Calculated properties

Q: What does r²SCAN + spin-orbit coupling give for Fe6ZnGe (P-6m2, No. 187)?
A: The orbital magnetic moment of zinc with spins along c is -0.002 Bohr magnetons and the orbital moment of Zn for a-axis magnetisation is -0.003 Bohr magnetons.

Task: estimate the r²SCAN + spin-orbit coupling result for HfMnNi6 (P6_3/mmc, No. 194).
Answer: orbital magnetic moment of manganese with spins along c 0.016 Bohr magnetons, orbital moment of Hf for a-axis magnetisation -0.010 Bohr magnetons and orbital moment of Mn for a-axis magnetisation 0.016 Bohr magnetons

Task: estimate the r²SCAN + spin-orbit coupling result for ZrCo2Ni (P4/mmm, No. 123).
Answer: orbital magnetic moment of zirconium with spins along c 0.000 Bohr magnetons, orbital magnetic moment of nickel with spins along c 0.007 Bohr magnetons and orbital moment of Zr for a-axis magnetisation -0.009 Bohr magnetons

Task: estimate the r²SCAN + spin-orbit coupling result for YMnGa2 (Cmcm, No. 63).
Answer: orbital moment of Y for a-axis magnetisation -0.005 Bohr magnetons, orbital moment of Mn for a-axis magnetisation 0.009 Bohr magnetons and orbital magnetic moment of manganese with spins along c 0.010 Bohr magnetons

Task: estimate the r²SCAN + spin-orbit coupling result for Ti2WFe (P4/mmm).
Answer: orbital magnetic moment of titanium with spins along c -0.035 Bohr magnetons and orbital moment of Ti for a-axis magnetisation -0.031 Bohr magnetons

Q: What does r²SCAN + spin-orbit coupling give for ZnV2Se4 (I4_1/amd, No. 141)?
A: The orbital magnetic moment of selenium with spins along c is 0.010 Bohr magnetons and the orbital moment of Se for a-axis magnetisation is 0.008 Bohr magnetons.

Q: What does r²SCAN + spin-orbit coupling give for MnTiS4 (P2/m, No. 10)?
A: The Mn orbital moment for magnetization along the b axis is 0.004 Bohr magnetons and the orbital magnetic moment of manganese with spins along [1 0 0.12] is 0.003 Bohr magnetons.

Q: What does r²SCAN + spin-orbit coupling give for FeNi15Zn4 (P4/mmm, No. 123)?
A: The orbital magnetic moment of iron with spins along c is 0.052 Bohr magnetons and the orbital moment of Fe for a-axis magnetisation is 0.048 Bohr magnetons.